| Crystal | Symmetry | Case | Theory | Remark | Result | measured |
|---|---|---|---|---|---|---|
| trigonal tantalum niobium carbide TaNbC | P3m1, #156 | neutral Ta vacancy, 27 atoms/cell | DFT-r2SCAN | - | mean outward shift of the defect site's first shell of neighbours 0.094 Å; largest shift of a host atom 0.094 Å | - |
| rhombohedral CSbTi2 | R-3m, #166 | N incorporated on the C sublattice, 1 of 7 replaced | vdW-DF2 | doubtful: it includes the strain energy of another functional's geometry | substitution energy -1.53 eV | - |
| potassium lithium antimonide KLi2Sb | - | slab model of the (010) surface, thickness ≈ 14 Å, indices referred to the ordered cell, In substituted for the outermost Li | TM | - | electron affinity 3.44 eV | - |
| trigonal CN4NbW4 | P3m1, #156 | O incorporated on the N sublattice (site 2 of 4), 1 of 16 replaced | HSEsol | - | density of states within about 0.4 eV of the Fermi level 0.231 states/eV per atom | - |
| zinc gallate spinel | - | Ti incorporated on the Zn sublattice, dopant: Ti, 25% | r2SCAN+D3(BJ) | doubtful: the moment doesn't fit the electron count, so bands are partly filled on this k-mesh | net spin moment of the cell 1.708 μB; largest spin moment on one atom 1.242 μB | - |
| Hf3PtS8 | C2/m | As substituting for S (site 3 of 4), 1 in 24 | B3LYP | doubtful | calculated widest gap near the Fermi level 1.133 eV | - |
| trigonal As2BaO8Zr | P-3, #147 | Ge incorporated on the As sublattice, 1 of 6 replaced | HSE12 | - | calculated widest gap near the Fermi level 4.482 eV; calculated gap between filled and empty levels 2.082 eV; net spin moment of the cell 1 μB; largest spin moment on one atom 0.718 μB | - |
| trigonal titanium tantalum gallium carbide Ti3TaGa2C2 | P3m1, #156 | - | DFT-PBEsol | - | bulk modulus 166 GPa | - |
| rhombohedral intermetallic CoPd (10-11) surface | R-3m, #166 | t_film = 9.1 Å | DFT-HSE06 | - | calculated band gap 0.00 eV | bulk Pd0.5Co0.5 (alloy): band gap 0 eV (metallic, no gap) |
| orthorhombic intermetallic NbV2Ru6Zn3 | Immm, #71 | - | DFT-PBEsol | - | density of states within about 0.4 eV of the Fermi level 0.819 states/eV per atom; shear modulus (Hill average) 86.24 GPa; Young's modulus (Hill average) 232.0 GPa; highest zone-centre vibration of the computed cell 264.6 cm⁻¹; energy of mixing from NbRu2Zn and VRu2Zn in the Fm-3m structure 4.684 meV/atom; Poisson's ratio (Hill average) 0.345 | - |
| intermetallic CrRh8 | - | slab model of the (100) surface, thickness ≈ 8 Å, indexed as {110} in the underlying cubic cell, Au substituted for the outermost Rh | DFT (LDA) | - | density of states within about 0.2 eV of the Fermi level 1.050 states/eV per atom; largest spin moment on one atom 0.000 μB | - |
| D03 trimanganese silicide | - | Cu incorporated on the Mn sublattice (next to 8 Mn), 1 of 24 replaced | DFT-r2SCAN | doubtful | density of states within about 0.4 eV of the Fermi level 0.702 states/eV per atom; spin polarisation near the Fermi level -5.40 %; net spin moment of the cell 18.05 μB; largest spin moment on one atom 3.644 μB | - |
| monoclinic iron cobalt boride Fe5Co3B8 | Cm, #8 | Cu incorporated on the Fe sublattice (site 2 of 4), 1 of 10 replaced | DFT-PBEsol | - | lattice constant a 10.37 Å; lattice constant b 6.033 Å; lattice constant c 3.916 Å; mean distance from the doped site to its 7 nearest neighbours 2.160 Å; change in volume per atom 0.265 % | - |
| Sn2Ge3 | C2/m | P substituting for Ge (site 2 of 3), 1 in 18 | DFT-PBEsol | - | substitution energy 0.46 eV | - |
| RhInBi | F-43m | - | DFT-r2SCAN | - | lattice constant a 6.491 Å; density 10.36 g/cm³; mean distance to the nearest neighbour 2.811 Å; shortest distance between two atoms 2.811 Å | - |
| Ba2S | P4/nmm | neutral S interstitial, 24-atom cell | DFT-PBEsol | - | density of states within about 0.4 eV of the Fermi level 0.815 states/eV per atom | - |